compound; system; method; remark; Si self-force constant along the softest principal axis [eV/Å²]; Si self-force constant in the principal direction of intermediate stiffness [eV/Å²]; Si self-force constant along the stiffest principal axis [eV/Å²]
beta-Ga2O3; interstitial Si, charge state +4; HSE; rough, as a distortion around the defect is nearly unstable; 40.2; 42.9; 49.1